DFT results

compound	symmetry	case	theory	atomic volume [Å³ per atom]
Ga₆Ni₂Co₃Rh	I4/mmm	+1.5% biaxial strain in the (110) plane	r²SCAN	12
ZnCd₄STeSe₃	C2	+2.4% uniaxial strain along [010]	PBEsol	27